Calculated properties

| formula | space group | system | functional | surface energy [J/m2] |
|---|---|---|---|---|
| Y3ThBi4 | Cmmm | (010) surface | DFT (r2SCAN) | 0.56 |